| Formula | Space group | Case | Functional | Result |
|---|---|---|---|---|
| Ni₂ZrMg(010) slab | Amm2 | 6.7 Å film | GGA-PBEsol | D(E) averaged from about 0.2 eV below to about 0.2 eV above E_F 0.913 states/eV per atom |
| Al₃NiY₃Ge₂(10-10) slab | P-62m | 6.0 Å film | r2SCAN meta-GGA | D(E) averaged from about 0.2 eV below to about 0.2 eV above E_F 0.349 states/eV per atom |
| CuPd₂Pt₃ | P-3m1 | - | r2SCAN meta-GGA | D(E) averaged from about 0.2 eV below to about 0.2 eV above E_F 1.453 states/eV per atom |
| Ga₄V₂Sc(101) slab | I4/mmm | 8.0 Å film | DFT-LDA | D(E) averaged from about 0.2 eV below to about 0.2 eV above E_F 0.987 states/eV per atom |
| RhNaF₆(001) slab | Fm-3m | 12.5 Å film | GGA-PBEsol | D(E) averaged from about 0.2 eV below to about 0.2 eV above E_F 0.948 states/eV per atom; DOS spin polarization near E_F -99.99 %; max. atomic spin moment m_s 1.031 Bohr magnetons |
| AuSn | Pnma | (100) surface, 4.3 Å film | HSE06 hybrid DFT | D(E) averaged from about 0.2 eV below to about 0.2 eV above E_F 0.394 states/eV per atom |
| Zn₂AgPd(110) slab | Fm-3m | 10.8 Å film | r2SCAN meta-GGA | D(E) averaged from about 0.2 eV below to about 0.2 eV above E_F 0.324 states/eV per atom |
| Sc2BiSe | R-3m | (10-10) surface, 6.9 Å film | HSE06 hybrid DFT | D(E) averaged from about 0.2 eV below to about 0.2 eV above E_F 0.531 states/eV per atom |
| NiIr | R-3m | - | r2SCAN meta-GGA | D(E) averaged from about 0.2 eV below to about 0.2 eV above E_F 1.330 states/eV per atom; avg. Fermi velocity v_F 3.936 10⁵ m/s |
| La₆CSb₂ | - | (111)-oriented film, about 12 Å thick (on the ordered crystal's own axes) | HSE12s | D(E) averaged from about 0.2 eV below to about 0.2 eV above E_F 0.961 states/eV per atom |
| AuPd₄Sc₅ | P4/mmm | - | vdW-DF2 | D(E) averaged from about 0.2 eV below to about 0.2 eV above E_F 0.780 states/eV per atom |
| Cu₄Ti₃Ge₂ | P-62m | - | r2SCAN+rVV10 | D(E) averaged from about 0.2 eV below to about 0.2 eV above E_F 0.449 states/eV per atom |
| InAuZr | P6₃mc | - | HSE06 hybrid DFT | D(E) averaged from about 0.2 eV below to about 0.2 eV above E_F 0.222 states/eV per atom |
| AlY₆Sb₂(10-10) slab | P-62m | 21.2 Å film | r2SCAN meta-GGA | D(E) averaged from about 0.2 eV below to about 0.2 eV above E_F 1.198 states/eV per atom |
| La4In2O | I4/mmm | - | HSE03 | D(E) averaged from about 0.2 eV below to about 0.2 eV above E_F 0.518 states/eV per atom |
| PdNi2Zn3 | P4/mmm | - | WC | D(E) averaged from about 0.2 eV below to about 0.2 eV above E_F 0.332 states/eV per atom |